Computed values

[RPBE//rev-vdW-DF2] Ru(cyclo[C(CH2CH2)CHCHCHCHCH])(chd) adsorbed on Ru(10-15), chd: 1,3-cyclohexadiene (remark: the same calculation in rev-vdW-DF2 missed its lab check; a bond is so stretched that an adsorbate may be little more than its pieces; some starts fell apart, so it may be short-lived): formation energy relative to Ru(s), CH4(g) and H2(g) = 15.40 eV